Computed values

Task: estimate the HSE06-D3(BJ)//r²SCAN+rVV10 result for the etch step (*Si)GeCl3 + *Ge-Cl → *Si + *Ge + GeCl4(g) (GeCl4 leaving, with a neighbour's Cl; once the site has reacted with 2 Cl2) on Cl-terminated Si$_{0.5}$Ge$_{0.5}$(100)-(2×1) with one Cl per dimer atom (at the Ge that starts bonded to Cl at 2.18, Cl at 2.18, Cl at 2.19, Cl at 2.78 and Si at 2.53 Å, whose 2.53 Å bond breaks, 1.22 nm² cell) (remark: includes the strain of a crowded layer; its k-points omit Γ, so the gap may be too wide; may include the relief of strain in an etched pit; one random arrangement of the alloy).
Answer: calculated electronic gap of the thin product slab (surface states included, no gas-phase products present) 1.08 eV, vacuum-referenced energy of the slab's highest occupied state after reaction and desorption of any volatile product -6.64 eV and E$_{LUMO}$ of the reacted slab (E$_{vac}$ = 0, any gas product removed) -5.56 eV

Q: What does HSE06-D3(BJ)//r²SCAN+rVV10 give for the etch step (*Si)3Si(OH) + HF(g) + HF(g) → (*Si)2SiF(OH) + *SiH + HF(g) (HF breaking the Si-Si back bond, with a second HF as the proton's relay) on OH/Si(111) at 1 ML coverage (one OH on every topmost Si) (1.15 nm² supercell) (remark: its k-points omit Γ, so the gap may be too wide)?
A: The calculated gap between the highest occupied and lowest unoccupied levels of the thin slab before reaction, including surface states is 1.74 eV, the vacuum-aligned HOMO level of the starting slab is -4.91 eV, the E$_{LUMO}$ (slab, before reaction, vs. vacuum) is -3.17 eV, the calculated electronic gap of the thin product slab (surface states included, no gas-phase products present) is 1.82 eV, the vacuum-referenced energy of the slab's highest occupied state after reaction and desorption of any volatile product is -5.28 eV and the E$_{LUMO}$ of the reacted slab (E$_{vac}$ = 0, any gas product removed) is -3.46 eV.

Task: estimate the HSE06-D3(BJ)//r²SCAN+rVV10 result for a neutral N atom on Si's site in H-terminated Si(001)-(2×1) slab with both in-plane lattice constants changed by −3.0% (2.22 nm² surface cell) (remark: includes a rearrangement of the surface; its electronic state is in doubt; its k-points omit Γ, so the gap may be too wide).
Answer: calculated slab gap with surface states, N in the topmost atomic layer 0.15 eV, E$_{HOMO}$ of the slab with N in the top atomic layer, referenced to the vacuum level -3.49 eV, slab LUMO energy with N in the top atomic layer, vacuum-referenced -3.34 eV, calculated gap of the thin slab with its surface states (with N in the fourth atomic layer (under a dimer row)) 0.36 eV, highest occupied level of the slab (with N in the fourth atomic layer (under a dimer row), relative to vacuum) -3.97 eV and lowest unoccupied level of the slab (with N in the fourth atomic layer (under a dimer row), relative to vacuum) -3.60 eV

Q: What does HSE06-D3(BJ)//r²SCAN+rVV10 give for the reaction O-H* + O-SiCl3* → (O)2SiCl2* + HCl (later ligand exchange; following O-H* + SiCl4 → O-SiCl3* + HCl; the grafted Si is bonded to two O of the surface) on hydroxylated monoclinic HfO2(-111), with 2.3 terminal OH and 2.3 bridging OH per nm² (1.31 nm² cell) (remark: other bonds change too)?
A: The calculated final-state band gap E$_g$ of the thin slab (with surface states, without any gas-phase product) is 5.85 eV, the vacuum-referenced highest occupied level of the reacted slab once any volatile product has desorbed is -7.64 eV and the E$_{LUMO}$ − E$_{vac}$ of the slab after reaction, with any gaseous byproduct removed is -1.79 eV.

Q: What does HSE06-D3(BJ)//r²SCAN+rVV10 give for the reaction O-ZnMe* + H2O → O-Zn(OH)* + CH4 (co-reactant's ligand exchange; following O-H* + ZnMe2 → O-ZnMe* + CH4; the grafted Zn is bonded to two O of the surface) on a-InGaZnO$_4$ at a surface coverage of 6.9 OH/nm² (1.16 nm² surface cell) (remark: one patch of a glass that a learned potential made)?
A: The calculated gap between the highest occupied and lowest unoccupied levels of the unreacted thin slab (surface states included) is 2.97 eV, the vacuum-referenced highest occupied level of the unreacted slab is -6.87 eV, the pre-reaction slab LUMO (vs. vacuum) is -3.91 eV, the calculated energy gap of the thin slab including surface states at the reaction's saddle point is 2.99 eV, the calculated final-state band gap E$_g$ of the thin slab (with surface states, without any gas-phase product) is 2.96 eV and the vacuum-referenced highest occupied level of the reacted slab once any volatile product has desorbed is -6.04 eV.

Task: estimate the HSE06-D3(BJ)//r²SCAN+rVV10 result for the etch step (*N)(*O)2Si(NH2) + HCl(g) → (*N)(*O)2SiCl + NH3(g) (HCl replacing NH2) on amorphous Si$_2$N$_2$O terminated with 1.7 NH$_2$, 3.4 OH and 3.4 NH groups per nm² (reacting Si: initial d(Si-O) = 1.63, 1.64 Å, d(Si-N) = 1.71, 1.72 Å, 1.71 Å bond broken, 1.18 nm² supercell) (remark: one patch of a glass that a learned potential made; one site of one small amorphous model; the saddle covers only a later part of the step; the surface is metastable, as it has a lower form).
Answer: calculated E$_{gap}$ (thin slab, incl. surface states, TS) 5.04 eV

Task: estimate the HSE06-D3(BJ)//r²SCAN+rVV10 result for the etch step (*O)3SiF + COF2(g) → (*O)2SiF2 + *OCOF (COF2 breaking the Si-O back bond) on amorphous SiO2 with 4.1 F per nm² (at the Si that starts bonded to F at 1.56, O at 1.61, O at 1.62 and O at 1.64 Å, whose 1.64 Å bond breaks, 1.45 nm² cell) (remark: one edge is a state of the slab's back; one patch of a glass that a learned potential made; one site of one small amorphous model; the surface is metastable, as it has a lower form).
Answer: calculated gap between the highest occupied and lowest unoccupied levels of the thin slab before reaction, including surface states 7.63 eV, vacuum-aligned HOMO level of the starting slab -9.82 eV, E$_{LUMO}$ (slab, before reaction, vs. vacuum) -2.19 eV, calculated E$_{gap}$ (thin slab, incl. surface states, TS) 7.66 eV and calculated HOMO–LUMO gap of the thin slab with the reaction products adsorbed, including surface states 7.72 eV

Q: What does HSE06-D3(BJ)//r²SCAN+rVV10 give for the reaction O-H* + SnCl4 → O-SnCl3* + HCl (first ligand exchange) on hydroxylated wurtzite ZnO(0001), with 5.6 bridging OH per nm² (1.08 nm² surface cell) (remark: other bonds change too; the polar slab has an unscreened field)?
A: The calculated final-state band gap E$_g$ of the thin slab (with surface states, without any gas-phase product) is 2.90 eV, the vacuum-referenced highest occupied level of the reacted slab once any volatile product has desorbed is -7.01 eV and the E$_{LUMO}$ − E$_{vac}$ of the slab after reaction, with any gaseous byproduct removed is -4.11 eV.

Task: estimate the HSE06-D3(BJ)//r²SCAN+rVV10 result for the reaction C3H8(g) → CH(CH3)2* + H* (dissociative adsorption; CH(CH3)2 goes to the Al atom and H to the N atom) at two bonded surface atoms (bare Al and bare N) on clean AlN(11-20) slab (1.07 nm² surface cell) (remark: its k-points omit Γ, so the gap may be too wide).
Answer: calculated gap between the highest occupied and lowest unoccupied levels of the unreacted thin slab (surface states included) 4.75 eV, vacuum-referenced highest occupied level of the unreacted slab -6.55 eV, pre-reaction slab LUMO (vs. vacuum) -1.80 eV, calculated energy gap of the thin slab including surface states at the reaction's saddle point 4.30 eV and calculated HOMO–LUMO gap of the thin slab with adsorbed reaction products (including surface states) 3.93 eV

Task: estimate the r²SCAN+rVV10 result for the etch step *GaF + HF(g) → *GaF-F + H (on 1 N) (HF splitting its H-F bond) on GaN(10-10) surface with one terminal Ga-F bond per top-layer Ga and one terminal N-H bond per top-layer N (0.99 nm² supercell) (remark: the saddle covers only a later part of the step).
Answer: calculated E$_{gap}$ (thin slab, incl. surface states, TS) 2.89 eV

Q: What does HSE06-D3(BJ)//r²SCAN+rVV10 give for the reaction N-H* + InCl3 → N-InCl2* + HCl (first ligand exchange) on β-Si$_3$N$_4$(0001) surface with 6.0 NH$_2$/nm² and 6.0 NH/nm² (1.50 nm² surface cell)?
A: The calculated gap between the highest occupied and lowest unoccupied levels of the unreacted thin slab (surface states included) is 4.14 eV, the vacuum-referenced highest occupied level of the unreacted slab is -4.86 eV, the pre-reaction slab LUMO (vs. vacuum) is -0.72 eV, the calculated final-state band gap E$_g$ of the thin slab (with surface states, without any gas-phase product) is 4.39 eV, the vacuum-referenced highest occupied level of the reacted slab once any volatile product has desorbed is -6.19 eV and the E$_{LUMO}$ − E$_{vac}$ of the slab after reaction, with any gaseous byproduct removed is -1.81 eV.

Task: estimate the HSE06-D3(BJ)//r²SCAN+rVV10 result for the reaction O-H* + In(NMe2)3 → O-In(NMe2)2* + HNMe2 (first ligand exchange) on hydroxylated α-Al$_2$O$_3$(0001) (15.3 bridging OH nm⁻²) (1.37 nm² surface cell).
Answer: calculated gap between the highest occupied and lowest unoccupied levels of the unreacted thin slab (surface states included) 5.65 eV, vacuum-referenced highest occupied level of the unreacted slab -6.32 eV, pre-reaction slab LUMO (vs. vacuum) -0.67 eV, calculated energy gap of the thin slab including surface states at the reaction's saddle point 4.36 eV, calculated final-state band gap E$_g$ of the thin slab (with surface states, without any gas-phase product) 4.04 eV and vacuum-referenced highest occupied level of the reacted slab once any volatile product has desorbed -5.05 eV

Q: What does HSE06-D3(BJ)//r²SCAN+rVV10 give for the etch step (*Ge)GeF3 + HF(g) + NH3(g) → *GeH + GeF4(g) + NH3(g) (HF breaking the last Ge-Ge back bond, with NH3 as the proton's relay; once the site has reacted with 2 HF) on Ge(111) with a monolayer of H (one on each outermost Ge atom) (1.25 nm² supercell) (remark: its k-points omit Γ, so the gap may be too wide; the saddle covers only a later part of the step)?
A: The calculated E$_{gap}$ (thin slab, incl. surface states, TS) is 1.32 eV.